Simulation summary

[PBEsol] CaSnN2 (space group R-3m): average electron effective mass = 0.18 m0
[rev-vdW-DF2] TaO2I (space group Cmcm), 2D sheet, 1-layer slab: average electron effective mass = 0.30 m0
[mTASK] Cd2Hg2Mg3Zn3Se10 (space group Pm): average electron effective mass = 0.19 m0
[r2SCAN+SOC] Rb2NaP (space group P63/mmc): average electron effective mass = 0.17 m0
[r2SCAN+rVV10] RbCdIrCl6 (space group P312) (remark: doubtful): average electron effective mass = 4.25 m0
[PBEsol] K3NbO2Se2 (space group Fmm2): average electron effective mass = 1.06 m0
[PBEsol] Ba4Zn2PNAs2 (space group Pm): average electron effective mass = 0.31 m0
[PBEsol] BaAl2Ti2O8 (space group P-3) (remark: doubtful): average electron effective mass = 5.15 m0
[HISS] K2NaNbSe4 (space group I-42m): average electron effective mass = 0.86 m0
[HSE12] HfS2 (hafnium disulfide) (space group R-3m), 2D sheet, 2 layers thick: average electron effective mass = 0.42 m0
[HISS+SOC] Cs3NaTe4 (space group Immm): average electron effective mass = 0.27 m0
[r2SCAN+D3(BJ)] ZrTi2Sn2S10 (space group C2/m), 2D sheet, 2 layers thick: average electron effective mass = 0.53 m0